Task: estimate the HSE06 hybrid DFT result for trigonal ZnHfN2 (P3m1).
Answer: calculated E_g^dir 3.73 eV